Computed values

r²SCAN+rVV10 shifted to the HSE06 gap predicts that AsO₂ (Pnma) has a refractive index at 589 nm (along a) of 1.90, a refractive index at 589 nm (along b) of 1.91 and a refractive index at 589 nm (along c) of 1.89.
r²SCAN shifted to the HSE06 gap gives CsIF₂ (P6₃/mmc) a refractive index at 589 nm (across c) of 1.52 and a refractive index at 589 nm (along c) of 1.74.
r²SCAN+rVV10 shifted to the HSE06 gap gives C₁₁H₁₁F₃O₄ (C2) a refractive index at 589 nm (at 28° from c) of 1.66, a refractive index at 589 nm (along b) of 1.67 and a refractive index at 589 nm (at 20° from a) of 1.74.
r²SCAN+U shifted to the HSE06 gap gives Ag₂MnPdCl₆ (R3) a refractive index at 589 nm (across c) of 2.48 and a refractive index at 589 nm (along c) of 2.39.
r²SCAN+rVV10 shifted to the HSE06 gap predicts that C₁₂H₁₈BrNO₃ (P2₁) has a refractive index at 589 nm (at 17° from c) of 1.63, a refractive index at 589 nm (along b) of 1.73 and a refractive index at 589 nm (at 13° from a) of 1.74.
r²SCAN+rVV10 shifted to the HSE06 gap gives Rb₂VSe₅ (C2) a refractive index at 589 nm (at 31° from c) of 3.01, a refractive index at 589 nm (at 14° from a) of 2.61 and a refractive index at 589 nm (along b) of 2.94.
r²SCAN+rVV10 shifted to the HSE06 gap predicts that Sr5Si2As6 (Pbam) has a refractive index at 589 nm (along a) of 3.33, a refractive index at 589 nm (along b) of 3.36 and a refractive index at 589 nm (along c) of 3.33.
r²SCAN+rVV10 shifted to the HSE06 gap predicts that Na₂SrNpBr₈ (P2/m) has a refractive index at 589 nm (at 12° from a) of 1.89, a refractive index at 589 nm (along b) of 1.89 and a refractive index at 589 nm (at 14° from c) of 1.90.